DFT results

When the second transition state in the aqueous cleavage of the Si-O bond of Si(OH)3-OTi(OH)3 (a cluster model of a silicate of Ti) by OH⁻ (3 further explicit waters, etchant at 1 mol/L, associative path; at this point: Si-O breaks) is calculated with ωB97M-V/SMD//B3LYP-D4, the Si–O(leaving group) Wiberg bond index is 0.29, the IAO charge on the central Si atom is 1.87 e and the IAO partial charge of the leaving oxygen atom is -0.78 e.